Computed values

Compound, Space group, System, Method, Remark, Total spin magnetic moment of the cell [μ_B], Maximum site-projected spin moment [μ_B]
elpasolite-type K2LiFeF6, -, "Cl substitutional on F (Cl_F), site fraction 1/24", PBEsol, -, 20, 4.027
Hf3ZrO8, "Pm, No. 6", "N substitutional on O (N_O) (site 2 of 8), site fraction 1/16", r²SCAN+rVV10, -, 1, 0.716
strontium zirconate (SrZrO3), "C2/m, No. 12", "neutral Zr vacancy defect (Vac_Zr), 40-site supercell", PBEsol, -, 4, 0.941
Pu2O2S, P-3m1, "neutral S vacancy, 30-atom cell", PBEsol, -, 62, 4.232
Na2Pd3O4, Immm, "Cu substituting for Pd (site 2 of 2), 1 in 12", r²SCAN, -, 1, 0.593
NiTeO4, "P-1, No. 2", "neutral O interstitial (O_i), 36-site supercell", HLE17, -, 0.000, 1.613
CaFAt, -, "Sb substituting for Ca in a sheet, 1 in 8", PBEsol, -, 1, 0.522
MnCu4Sn, "Cm, No. 8", "neutral Sn vacancy defect (Vac_Sn), 36-site supercell", HISS, -, 0.442, 4.599
K3AuSn4, Pmmn, "neutral Au vacancy, 32-atom cell", HSE06, doubtful, 0.000, 0.000
ε-gallium selenide, -, "Hf substitutional on Ga (Hf_Ga) (site 1 of 2), site fraction 1/16", rVV10, doubtful, 0.110, 0.037
Ba2NiOsO6, Fm-3m, "N substituting for O, 1 in 24", HSE06, -, 15, 1.781
SrHgO2, "R-3m, No. 166", "neutral Hg vacancy defect (Vac_Hg), 28-site supercell", r²SCAN, -, 2, 0.725